Q: What does optB88-vdW on rev-vdW-DF2 geometries give for an ordered monolayer of the amine C10H6F17N (R-NH2 → RNH2*, R = 1H,1H,2H,2H-perfluorodecyl) on bare tetragonal SrTiO3(001), TiO2-ended (3.3 × 10¹⁴ molecules/cm², 1 per cell) (remark: not checked against measurements)?
A: The average reaction energy per adsorbate (uncoated surface and gas as reference, negative = favourable) is -2.37 eV.